Simulation summary

Within HSE06 on r2SCAN geometries, a Zn atom (bonded to 5 O at 2.00 to 2.17 Å) in amorphous In-Ga-Zn-O (In:Ga:Zn = 2:1:3) (quenched structure 6, no defects) (remark: such values missed their lab check; a learned potential made the glass) is found to have a ⁶⁷Zn quadrupolar coupling constant C_Q of 11.8 MHz.
A Zn atom (bonded to 5 O at 1.97 to 2.48 Å) in amorphous gallium-zinc oxide (1:1 Ga:Zn) (quenched structure 7, no defects) was studied in HSE06 on r2SCAN geometries (remark: such values missed their lab check; a learned potential made the glass; the sign means little, as η is near 1), where its ⁶⁷Zn quadrupolar coupling constant C_Q equals 14.9 MHz.
Within HSE06 on r2SCAN geometries, a Zn atom (bonded to 4 O; to 5 O without the defect; 3.33 Å from the defect) at interstitial H (charge -1; as a hydroxyl; nearest metals Ga at 2.3 Å, Zn at 2.4 Å, In at 2.7 Å, Zn at 2.8 Å and In at 2.9 Å) in amorphous In-Ga-Zn-O (In:Ga:Zn = 5:1:3) (remark: such values missed their lab check; a learned potential made the glass; it may ionize in a larger cell; metals trap two of the electrons, and in HSE06 such forms are almost never as stable as charge +1; includes a lasting rearrangement of the glass) is found to have a ⁶⁷Zn quadrupolar coupling constant C_Q of -31.8 MHz.
Within HSE06 on r2SCAN geometries, a Zn atom (with a share of the trapped electrons; neighbours O at 1.95, 1.96 and 2.01 Å; nearest metal In at 2.65 Å; 2.09 Å from the defect) at an O vacancy (charge 0; the missing O was bonded to 2 In and 2 Zn; nearest metals In at 1.7 Å, Zn at 2.1 Å, Zn at 2.4 Å, In at 2.6 Å and Zn at 3.2 Å) in amorphous indium-zinc oxide (1:2 In:Zn) (remark: such values missed their lab check; a learned potential made the glass; it may ionize in a larger cell) is found to have a ⁶⁷Zn quadrupolar coupling constant C_Q of -14.0 MHz and a quadrupolar asymmetry parameter ηQ of 0.12.
A Zn atom (bonded to 4 O; 3.38 Å from the defect) at interstitial H (charge -1; as H on metal; nearest metals Zn at 1.7 Å, Ga at 1.8 Å, Ga at 2.7 Å, Zn at 2.8 Å and Zn at 3.0 Å) in amorphous gallium-zinc oxide (1:2 Ga:Zn) was studied in HSE06 on r2SCAN geometries (remark: such values missed their lab check; a learned potential made the glass; usually not the lowest form at this charge; includes a lasting rearrangement of the glass), where its ⁶⁷Zn quadrupolar coupling constant C_Q equals 15.0 MHz.
A Zn atom (bonded to 4 O at 1.90 to 2.03 Å) in amorphous Ga-Zn oxide (Ga:Zn = 1:5) (defect-free, quenched sample 3) was studied in r²SCAN (remark: such values missed their lab check; a learned potential made the glass), where its ⁶⁷Zn quadrupolar coupling constant C_Q equals -19.8 MHz and its quadrupolar asymmetry parameter ηQ equals 0.27.
A Zn atom (bonded to 4 O; 3.51 Å from the defect) at an O vacancy (charge +2; the missing O was bonded to 4 Zn; nearest metals Zn at 2.2 Å, Zn at 2.4 Å, Zn at 2.5 Å, Zn at 2.8 Å and Zn at 3.5 Å) in amorphous In-Zn oxide (In:Zn = 1:3) was studied in HSE06 on r2SCAN geometries (remark: such values missed their lab check; a learned potential made the glass), where its ⁶⁷Zn quadrupolar coupling constant C_Q equals -15.9 MHz.
A Zn atom (bonded to 4 O at 1.92 to 2.09 Å) in amorphous indium-zinc oxide (1:1 In:Zn) (quenched structure 7, no defects) was studied in r²SCAN (remark: such values missed their lab check; a learned potential made the glass; the sign means little, as η is near 1), where its ⁶⁷Zn quadrupolar coupling constant C_Q equals -22.4 MHz and its quadrupolar asymmetry parameter ηQ equals 0.95.
A Zn atom (bonded to 4 O at 1.91 to 2.09 Å) (the higher in coupling of 2 such) in amorphous gallium-zinc oxide (2:1 Ga:Zn) (quenched structure 3, no defects) was studied in HSE06 on r2SCAN geometries (remark: such values missed their lab check; a learned potential made the glass), where its ⁶⁷Zn quadrupolar coupling constant C_Q equals 25.3 MHz.
A Zn atom (bonded to 5 O; to 4 O without the defect; 3.28 Å from the defect) at interstitial H (charge -1; as H on metal; nearest metals Ga at 1.5 Å, Ga at 2.4 Å, Ga at 2.6 Å, Ga at 3.0 Å and Ga at 3.1 Å) in amorphous gallium-zinc oxide (5:1 Ga:Zn) was studied in LAK on r2SCAN geometries (remark: such values missed their lab check; a learned potential made the glass; usually not the lowest form at this charge), where its ⁶⁷Zn quadrupolar coupling constant C_Q equals 13.6 MHz.
A Zn atom (bonded to 4 O at 1.89 to 2.03 Å) in amorphous In-Ga-Zn-O (In:Ga:Zn = 1:1:4) (quenched structure 6, no defects) was studied in r²SCAN (remark: such values missed their lab check; a learned potential made the glass), where its ⁶⁷Zn quadrupolar coupling constant C_Q equals -18.6 MHz and its quadrupolar asymmetry parameter ηQ equals 0.78.
A Zn atom (bonded to 4 O at 1.87 to 2.07 Å) in amorphous In-Ga-Zn-O (In:Ga:Zn = 1:1:2) (quenched structure 8, no defects) was studied in r²SCAN (remark: such values missed their lab check; a learned potential made the glass), where its ⁶⁷Zn quadrupolar coupling constant C_Q equals -24.5 MHz and its quadrupolar asymmetry parameter ηQ equals 0.53.
Within HSE06 on r2SCAN geometries, a Zn atom (bonded to 4 O; 3.57 Å from the defect) at an O vacancy holding one H (charge -1; as H on metal; the missing O was bonded to 1 In and 3 Zn; nearest metals Zn at 1.8 Å, Zn at 2.0 Å, Zn at 2.2 Å, In at 2.7 Å and Zn at 3.0 Å) in amorphous indium-zinc oxide (1:5 In:Zn) (remark: such values missed their lab check; a learned potential made the glass; it may ionize in a larger cell; metals trap two of the electrons, and in HSE06 such forms are almost never as stable as charge +1; includes a lasting rearrangement of the glass) is found to have a ⁶⁷Zn quadrupolar coupling constant C_Q of 15.4 MHz.
Within HSE06 on r2SCAN geometries, a Zn atom (bonded to 4 O; 2.35 Å from the defect) at an O vacancy (charge 0; the missing O was bonded to 1 In and 3 Zn; nearest metals Zn at 1.9 Å, In at 2.2 Å, Zn at 2.3 Å, Zn at 2.3 Å and In at 3.3 Å) in amorphous indium-zinc oxide (2:1 In:Zn) (remark: such values missed their lab check; a learned potential made the glass; includes a lasting rearrangement of the glass) is found to have a ⁶⁷Zn quadrupolar coupling constant C_Q of 23.7 MHz.
Within r²SCAN, a Zn atom (bonded to 4 O at 1.95 to 2.05 Å) in amorphous In-Ga-Zn-O (In:Ga:Zn = 2:1:2) (quenched structure 7, no defects) (remark: such values missed their lab check; a learned potential made the glass) is found to have a ⁶⁷Zn quadrupolar coupling constant C_Q of 8.0 MHz and a quadrupolar asymmetry parameter ηQ of 0.32.
Within HSE06 on r2SCAN geometries, a Zn atom (bonded to 5 O; 2.43 Å from the defect) at interstitial H (charge +1; as a hydroxyl; nearest metals Zn at 2.3 Å, Zn at 2.4 Å, Zn at 2.5 Å, Ga at 2.8 Å and Zn at 2.8 Å) in amorphous In-Ga-Zn-O (In:Ga:Zn = 1:3:6) (remark: such values missed their lab check; a learned potential made the glass) is found to have a ⁶⁷Zn quadrupolar coupling constant C_Q of -21.0 MHz.
A Zn atom (bonded to 4 O; 3.68 Å from the defect) at an O vacancy (charge 0; the missing O was bonded to 2 Ga and 1 Zn; nearest metals Zn at 1.6 Å, Ga at 1.7 Å, Ga at 2.3 Å, Ga at 2.8 Å and Zn at 3.7 Å) in amorphous In-Ga-Zn-O (In:Ga:Zn = 1:2:1) was studied in HSE06 on r2SCAN geometries (remark: such values missed their lab check; a learned potential made the glass), where its ⁶⁷Zn quadrupolar coupling constant C_Q equals -28.8 MHz.
Within HSE06 on r2SCAN geometries, a Zn atom (bonded to 4 O; 3.23 Å from the defect) at interstitial H (charge +1; as a hydroxyl; nearest metals Ga at 2.3 Å, Zn at 2.5 Å, In at 2.6 Å, Ga at 3.0 Å and In at 3.2 Å) in amorphous In-Ga-Zn oxide (In:Ga:Zn = 2:3:1) (remark: such values missed their lab check; a learned potential made the glass; the sign means little, as η is near 1) is found to have a ⁶⁷Zn quadrupolar coupling constant C_Q of -7.1 MHz.
Within r²SCAN, a Zn atom (bonded to 5 O; to 4 O without the defect; 3.68 Å from the defect) at an O vacancy with one H 3.6 Å away (charge -1; as H on metal; the missing O was bonded to 2 In and 1 Zn; the metals nearest to the vacant site are In at 1.6 Å, In at 2.1 Å, In at 2.2 Å, Zn at 2.6 Å and Zn at 3.1 Å) in amorphous In-Ga-Zn-O (In:Ga:Zn = 3:1:1) (remark: such values missed their lab check; a learned potential made the glass; it may ionize in a larger cell; metals trap two of the electrons, and in HSE06 such forms are almost never as stable as charge +1) is found to have a ⁶⁷Zn quadrupolar coupling constant C_Q of -15.4 MHz and a quadrupolar asymmetry parameter ηQ of 0.75.